## S impurity at the fcc Cu Σ9 (221)[11̄0] symmetric tilt GB, substituting for Cu, 2.61 solute atoms per nm²
r²SCAN + Landauer transport results
remark: this method missed its lab check on pure metals' clean boundaries
added area-specific resistance vs. the undoped boundary: 0.264 fΩ m²
AR: 0.512 fΩ m²
R̄: 36.8 %
Landauer G/A: 0.7193 ×10¹⁵ S/m²

## Al at the Σ11 (113)[1-10] symmetric tilt grain boundary in bcc Mo, substituting for Mo, 1.01 solute atoms per nm²
r²SCAN + Landauer transport results
remark: this method missed its lab check on pure metals' clean boundaries; may not be converged
added area-specific resistance vs. the undoped boundary: 0.029 fΩ m²
AR: 0.887 fΩ m²
R̄: 52.0 %
Landauer G/A: 0.5857 ×10¹⁵ S/m²